We ran transition-state theory with Eckart tunneling on CCSD(T)//ωB97X-D3(BJ) on the exchange reaction NbF₅(g) + BBr₃(g) → NbBrF₄(g) + BBr₂F(g) (remark: not checked against measurements; overstated, as the saddle lies below the reactants; its basis overbinds saddles with such heavy atoms, so the barrier is probably too low) and found that its log10 k_HPL at 100 °C (k in cm³/molecule/s) is -14.3, its log10 k_HPL at 200 °C (k in cm³/molecule/s) is -14.4, its log10 k_HPL at 300 °C (k in cm³/molecule/s) is -14.4 and its log10 k_HPL at 400 °C (k in cm³/molecule/s) is -14.4. We ran ωB97M-V/SMD//B3LYP-D4 on Si–O bond cleavage in Si(OH)₂F-OSi(OH)₃ (a cluster model of SiO₂) by HF in aqueous solution (without additional explicit water molecules, etchant 1 mol L⁻¹, associative route) (remark: this method missed its lab check) and found that its electronic energy of the pre-reaction complex with respect to the separated reactants is -35.4 kJ/mol, its TS1 electronic energy relative to infinitely separated reactants (Si-F bond forming, H transferring) is 42.8 kJ/mol, its ΔE_elec of the intermediate (adduct) vs. separated reactants is -47.5 kJ/mol, its electronic energy ΔE_el of the second TS (H transfer with rupture of the Si–O bond) referenced to the infinitely separated reactants is 55.0 kJ/mol and its electronic energy of the product complex relative to the isolated reactants is -50.4 kJ/mol. We ran r2SCAN meta-GGA on the 12 non-hydroxyl O atoms (those within 4 Å of the defect) at interstitial H (charge +1; as a hydroxyl; nearest metals Zn at 2.4 Å, Zn at 2.4 Å, Zn at 2.5 Å, Zn at 2.6 Å and In at 2.6 Å) in amorphous In-Zn oxide (In:Zn = 1:2) (remark: not checked against measurements; a learned potential made the glass; without the cell's charged background, about 0.2 eV higher per unit of positive charge) and found that its mean O 1s ΔBE (initial state, same atoms, defective minus defect-free) is 0.18 eV. When an O atom (bonded to 1 In and 2 Ga; 3.74 Å from the defect) at an O vacancy (charge 0; the missing O was bonded to 1 In and 2 Ga; nearest metals Ga at 1.4 Å, In at 1.9 Å, Ga at 2.2 Å, In at 3.6 Å and Ga at 3.7 Å) in a-InGaO (In:Ga = 1:1) is calculated with r2SCAN meta-GGA (remark: not checked against measurements; a learned potential made the glass; with the core hole its sign may differ), the initial-state O 1s core-level binding energy shift relative to the O average in the defect-free film is 0.29 eV and the O 1s binding energy shift without final-state effects, relative to the same atom in the absence of the defect is -0.01 eV. When a polar Pca2_1 Hf₀.₅Zr₀.₅O₂(001) slab between the (0001) faces of two titanium electrodes shorted together (8 cation monolayers, chemically ordered, hcp Ti epitaxially strained to the ferroelectric, atomically sharp interfaces, monodomain, P referenced to the Fm-3m fluorite phase) is calculated with spin-polarized r2SCAN+rVV10 on geometries relaxed without spin (remark: the same calculation in HSE06 missed its lab check; the film became distorted at an interface), the electron SBH at the interface on the tail side of the polarization vector is 0.94 eV, the electron barrier height for polarization directed toward the interface is 0.45 eV, the hole Schottky barrier height with polarization pointing away from the interface is 3.64 eV and the hole Schottky barrier height with polarization pointing toward the interface is 4.13 eV. When Ge on Y's site next to Zr on Y's site in cubic Y2O3 (Ia-3) (charge +1, spin 1/2, on the Y site with 6 O at a mean 2.28 Å and the Y site with 6 O at a mean 2.28 Å, about C1 symmetry) is calculated with r2SCAN on HSE06 geometries (remark: this charge is never the stable one), the net unpaired spin on all germanium atoms combined is 0.47 electrons, the net unpaired spin on all oxygen atoms combined is 0.50 electrons, the net unpaired spin on all yttrium atoms combined is 0.03 electrons and the net unpaired spin on all zirconium atoms combined is 0.01 electrons. We ran r2SCAN+rVV10 on the etch step (*Ge)SiH3 + H2O(g) → *GeH + SiH3(OH)(g) (H2O breaking the last Si-Ge back bond) on Ge(111) with a single hydrogen atom chemisorbed on each first-layer germanium atom (cell area 1.25 nm²) and found that its bond length d_Ge–H in the product for the bond formed in the reaction is 1.54 angstrom. We ran HSE06 on r2SCAN geometries on an In atom (bonded to 6 O; 2.43 Å from the defect) at interstitial H (charge +1; as a hydroxyl; nearest metals In at 2.4 Å, In at 2.4 Å, In at 2.7 Å, Ga at 2.7 Å and Ga at 2.9 Å) in amorphous In-Ga oxide (In:Ga = 2:1) (remark: such values missed their lab check, which had only other elements; a learned potential made the glass) and found that its quadrupole coupling constant C_Q of ¹¹⁵In is 252 MHz. We ran r2SCAN meta-GGA on an O atom (bonded to 3 Ga; 2.60 Å from the defect) (the lower in shift of 2 such) at an O vacancy with one H 2.4 Å away (charge -1; as H on metal; the missing O was bonded to 2 Ga and 1 Zn; the metals nearest to the vacant site are Ga at 1.5 Å, Zn at 1.7 Å, Ga at 2.1 Å, Ga at 2.6 Å and Ga at 2.9 Å) in a-GaZnO (Ga:Zn = 5:1) (remark: not checked against measurements; a learned potential made the glass; metals trap two of the electrons; without the cell's charged background, about 0.2 eV higher per unit of positive charge; with the core hole its sign may differ) and found that its initial-state O 1s core-level binding energy shift relative to the O average in the defect-free film is -0.07 eV and its O 1s binding energy shift without final-state effects, relative to the same atom in the absence of the defect is -0.68 eV. We ran r2SCAN meta-GGA on the Br–vacancy complex in Ta (Im3̄m) (vacancy creation plus Br insertion from a Br₂ gas reservoir, Br–Ta coordination number 11) (remark: not checked against measurements) and found that its solution energy E_sol excluding zero-point energy is 2.03 eV and its ZPE-corrected solution energy is 2.04 eV. When randomly distributed Si vacancies in SiTi (Pnma) (defect concentration 6% on the Si sublattice, 3.1 per 100 sites overall, FM starting configuration, frozen lattice, orientationally averaged) is calculated with LDA + Kubo-Greenwood on PBEsol geometries (remark: may be somewhat high, as the method gives the perfect crystal a resistivity too; the host has few or slow carriers, so it may be off severalfold; relaxed without spin), the residual resistivity ρ_↑ of the spin channel parallel to the initial magnetic moments is 280 uOhm cm and the spin-down residual resistivity (spin antiparallel to the initial moments) is 280 uOhm cm. When Re_2 on θ-TaN(0001) terminated by 1 ML NH at the next N sites (lowest in energy among the heaped or upright isomers) is calculated with DFT (PBEsol) (remark: an idealized termination), the d_min(Re-Re) in the cluster is 2.15 angstrom, the shortest distance to a surface N atom is 2.00 angstrom, the cluster net charge from Bader analysis is 0.71 e, the net spin magnetization of the cluster by Hirshfeld partitioning is 1.4 Bohr magnetons and the E_adh (vs. isolated cluster at its as-adsorbed geometry, positive if bound) is 4.97 eV.